Formula & Space group & Case & Method & Remark & Result \\
\hline
wurtzite zinc(II) oxide(10-10) slab & P6_3mc & sites: 1 & the study of adsorption in the RPA (on RPBE's orbitals and r²SCAN's structures) & - & RPA adsorption energy of H 0.58 eV \\
YInTe3 & C2/m & - & r²SCAN+rVV10 & - & net spin moment 0.00 μB per atom \\
monoclinic SnV4O12(310) slab & C2 & - & DFT (r2SCAN) & may be polar & E_surf 0.58 J m-2 \\
orthorhombic DyMn2SiC & Cmcm & - & DFT (r2SCAN) & - & calculated density 7.41 g cm⁻³; E_hull (compound itself excluded from the hull) -29 meV per atom; D(EF) 0.46 per eV per atom \\
orthorhombic ordered Mg0.75Zn0.25S(010) slab & Pmn2_1 & - & r²SCAN+rVV10 & - & ionization potential (IP) 6.63 eV \\
rhombohedral CdInAsTe(01-18) slab & R3m & - & DFT (r2SCAN) & - & E_surf 0.38 J m-2 \\
orthorhombic LiCuSe2 & Pnnm & - & r²SCAN+rVV10 & - & average volume per atom 18.7 A^3/atom \\
AgZnGaTe3 & I-42d & - & r²SCAN+rVV10 & - & calculated density 5.88 g cm⁻³; E_hull (compound itself excluded from the hull) 10 meV per atom; cohesive energy per atom 2.94 eV/atom \\